Computed values

| Formula | Space group | Case | experiment | Functional | Remark | Result |
|---|---|---|---|---|---|---|
| Ba2Sr3InGa5 | P-6m2 | Y substituting for Sr (14-fold site), 1 in 12 | - | PET-MAD-S 1.6 (machine-learned potential) | - | substitution energy E_sub 0.0 eV |
| triclinic AgBaF5 | P-1, No. 2 | - | - | HISS | doubtful | calculated largest energy gap near the Fermi level 4.588 eV |
| orthorhombic CrLaSe3 | Pnma, No. 62 | - | - | PBEsol+DMFT | - | long-time d-shell moment in the paramagnet (maximum over sites) 3.216 Bohr magnetons; largest equal-time local magnetic moment of any d shell 3.424 Bohr magnetons |
| tetragonal AlPd2Y2 | P4/mbm, No. 127 | - | - | optB88-vdW | - | density of states within about 0.2 eV of the Fermi energy 0.619 states/eV per atom |
| Fe | P6/mmm | (10-10) surface, 7.8 Å film | bulk Fe (phase not stated): band gap 0 eV (a metal, no gap) | PBEsol+DMFT | - | calculated energy band gap 0.0 eV |
| scheelite-type MoSrO4 | - | Rh_Sr, site fraction 1/4 | - | GGA-PBEsol | doubtful | calculated largest energy gap near the Fermi level 1.116 eV |
| tetragonal In6TeSe2S12 | I4/m, No. 87 | - | - | r²SCAN | - | average volume per atom 25 Å^3/atom |
| trigonal Cu7Pd2 | P-31m, No. 162 | - | - | MEAM (force field) | - | elastic stiffness coefficient c44 49.19 GPa; Poisson's ratio (Voigt–Reuss–Hill average) 0.362; longitudinal wave speed c_L in a polycrystal 4.686 km s⁻¹; polycrystalline shear wave velocity 2.180 km s⁻¹; θ_D^el 317.4 K |
| hexagonal VCaGe3(11-20) slab | P63/mmc, No. 194 | film thickness 9.2 Å | - | r²SCAN | - | average nearest-neighbor distance 2.617 Å; z_max − z_min of the slab's atomic positions 8.785 Å; minimum distance between any two atoms 2.479 Å |
| hexagonal In2Rh(10-10) slab | P-62m, No. 189 | film thickness 19.2 Å | - | N12 | - | E_vac − E_F 3.9 eV |
| orthorhombic Pt2Ti(010) slab | Immm, No. 71 | film thickness 5.7 Å | - | r2SCAN+SOC | doubtful: it includes the strain energy of another functional's geometry | surface formation energy 2.7 J m⁻² |
| monoclinic Cu7Rh3(110) slab | C2/m, No. 12 | film thickness 3.5 Å | - | r²SCAN | - | average nearest-neighbor distance 2.481 Å; z_max − z_min of the slab's atomic positions 2.623 Å; minimum distance between any two atoms 2.448 Å |
| BiSeBr | P3m1 | sheet, 1 layer | - | sX-LDA | doubtful | ionization potential (IP) 6.8 eV |
| Ba3AlN3 | P63/m | Sn substituting for Al, 1 in 6 | - | r²SCAN | - | lattice constant a 8.164 Å; cell length c 5.660 Å; mean distance between the dopant and its 3 nearest neighbours 2.070 Å; volumetric strain based on volume per atom 0.722 % |
| orthorhombic Bi2MgSr2 | Cmc21, No. 36 | - | - | r²SCAN | - | average volume per atom 36 Å^3/atom |
| trigonal Mo5NbTaP7 | P3m1, No. 156 | H_i^{×}, 42-site supercell, all Δμ = 0 relative to the elemental phases | - | r2SCAN+SOC | - | formation energy 0.0 eV |